compound  space group  functional  polycrystalline shear modulus in the Voigt-Reuss-Hill approximation [GPa]  Hill-averaged Young's modulus [GPa]
orthorhombic ZrGe2SiO8  Pmmm  SevenNet-l3i5 (machine-learned potential)  107.8  276.6